## Ca(OH)2 on GeSe
r²SCAN+rVV10 with HSE06 band edges results
remark: this method failed a lab check: barrier for holes
valence-band edge of the bottom layer above that of the top layer: 1.25 eV